Calculated properties

Compound  Symmetry  System  Method  Remark  Result  measured
film of cubic RbCl(110) on orthorhombic Ca₂SnO₄(101)  -  -  r2SCAN+rVV10  -  ideal work of separation (W_sep) 0.647 J/m²; minimum interfacial distance 2.67 Å; interface dipole -0.109 eV  -
cubic NaCl(100)/cubic LaAlO₃(100) heterojunction, fit 2  -  -  r2SCAN+rVV10 with HSE06 band edges  -  valence band offset of NaCl with respect to LaAlO₃ -0.415 eV; conduction band offset of NaCl with respect to LaAlO₃ 1.40 eV  -
tetragonal Ba₃TiO₅  I4/mcm  -  DFT-r2SCAN  -  formation energy -3.18 eV per atom  -
film of TiO₂(110) [P4₂/mnm] on orthorhombic BaZnF₄(010)  -  -  r2SCAN+rVV10  -  ideal work of separation (W_sep) 0.456 J/m²; minimum interfacial distance 1.91 Å; interface dipole 0.686 eV  -
P3221 SiO2(01-11) on C2/c LaNbO4(110)  -  -  r2SCAN+rVV10  -  ideal work of separation (W_sep) 1.29 J/m²; minimum interfacial distance 1.62 Å; interface dipole 2.16 eV  -
P63/mmc Mg(10-10) on F-43m GaSb(110)  -  -  r2SCAN+rVV10 with HSE06 band edges  this method failed a lab check: a barrier's change between two metals on one substrate  electron injection barrier 0.459 eV; hole injection barrier 0.155 eV  Mg on GaSb: Schottky barrier for electrons = 0.3 eV (300 K, n-type, highest reported value)
Pm-3m PdCu3(110) on F-43m AgI(110)  -  -  r2SCAN+rVV10  -  minimum interfacial distance 2.59 Å; interface dipole -1.64 eV  -
film of hexagonal Sm(0001) on hexagonal GaN(101̄0), fit 3  -  -  r2SCAN+rVV10  this method failed a lab check: work of separation  ideal work of separation (W_sep) 3.09 J/m²  -
film of hexagonal WSe₂(0001) on α-CdP₂(110)  -  -  r2SCAN+rVV10  -  ideal work of separation (W_sep) 0.347 J/m²; minimum interfacial distance 3.00 Å; interface dipole -0.216 eV  -
interface between Ni(001) and scheelite-type SrMoO₄(112)  -  -  r2SCAN+rVV10 with HSE06 band edges  -  electron injection barrier 0.925 eV  -
film of hexagonal BaNiO₃(112̄0) on cubic CdTe(110)  -  -  r2SCAN+rVV10  -  ideal work of separation (W_sep) 0.484 J/m²; minimum interfacial distance 1.99 Å; interface dipole 0.320 eV  -
orthorhombic La₂MoN₃  Immm  -  DFT-r2SCAN  -  G-modulus 80 GPa; Young's modulus (Y) 205 GPa  -
P3221 SiO2(10-10) on I-42d CuBS2(101)  -  -  r2SCAN+rVV10  -  ideal work of separation (W_sep) 1.78 J/m²; minimum interfacial distance 1.41 Å; interface dipole 2.46 eV  -
junction between Ge and SiGe (Ge fraction 0.625) (substrate: Si₀.₂₅Ge₀.₇₅(001))  -  -  HSE06+SOC  -  conduction band offset of Si₀.₃₇₅Ge₀.₆₂₅ with respect to Ge -0.172 eV; valence band offset of Ge with respect to Si₀.₃₇₅Ge₀.₆₂₅ 0.337 eV; calculated bandgap of Ge 0.704 eV; calculated bandgap of Si₀.₃₇₅Ge₀.₆₂₅ 0.869 eV  -
tetragonal TaRu₄Al₃  P4/mmm  -  DFT-r2SCAN  -  bulk modulus 239 GPa  -
tetragonal Li₂TaIr₄Al  P4/mmm  partner: MgO(001)  DFT-r2SCAN  -  Wad on MgO(001) (r2SCAN) 1.97 J/m²; Wad/W_coh on MgO(001) (r2SCAN) 0.41  -